Simulation summary

Compound  Functional  Remark  Activation barrier relative to the adsorbed reactant [eV]
dissociation step *CHNC(CH3)NC → *CH3C(N)NC + *CH on the (110) facet of RuAl terminated by both Al and Ru  r2SCAN+rVV10//rev-vdW-DF2  the same calculation in rev-vdW-DF2 missed its lab check; the slab's lower magnetic state isn't used  1.17